Computed values

crystal  symmetry  method  remark  formation energy from the elements [eV/atom]
Zn₃CdSSeTe₂  Cm  r2SCAN+D3(BJ)  doubtful: it includes the strain energy of another functional's geometry  -0.66
La₂AlSbTe₆  Cm  optB86b-vdW  doubtful: it includes the strain energy of another functional's geometry  -0.80
Sr2Pd  I4/mmm  DFT-HSE06  -  -0.45
La3As2Te  Immm  DFT-HSE06  -  -1.86
ZrAgAu  I4mm  AM05  -  -0.38
TiV₂SiC₄  P3m1  mBEEF  -  -0.03
PbHg₂ZnTe₄  P3m1  PET-OMat-S+D3(BJ) (machine-learned potential)  -  -0.14
VNbN2  Pmm2  WC  doubtful: it includes the strain energy of another functional's geometry  -1.26
NaCd₂InBr₆  R3  DFT-PBEsol  -  -1.03
Li₂PbGeS₄  I4̄2m  vdW-DF3-opt2  -  -0.95
Hf₄CoP  I422  TM  doubtful: it includes the strain energy of another functional's geometry  -0.70
La6Zn4AlIn  I4/mmm  rev-vdW-DF2  doubtful: it includes the strain energy of another functional's geometry  -0.37
GaPSSe₃  P1  DFT-PBEsol  -  -0.31
Ag₂CuIn  P4/mmm  DFT-PBEsol  -  0.02
MgLaPd₂Si  I4̄m2  MACE-MPA-0 (machine-learned potential)  -  -0.73
Ti3NbC2N2  Pmm2  PET-OMat-S (machine-learned potential)  -  -0.77
NbCu₂Zn₃  P4/mmm  DFT-PBEsol  -  -0.10
YPd₂Zn  Fm3̄m  PET-OMAD-S (machine-learned potential)  -  -0.73
potassium germyl (KGeH₃)  P2₁/m  r2SCAN+D3(BJ)-ATM  -  -0.20
Cd₅ZnTe₃SSe₂  Cm  DFT (LDA)  doubtful: it includes the strain energy of another functional's geometry  -0.46
TiNbMoGe  P4mm  MS0  -  -0.38
In₃AlSb₃As  Pmm2  MACE-MPA-0 (machine-learned potential)  -  -0.15
Y₂SiSe  R3̄m  PET-OMAD-S (machine-learned potential)  -  -1.38
CaCu₄Tl  F4̄3m  rSCAN  doubtful: it includes the strain energy of another functional's geometry  -0.10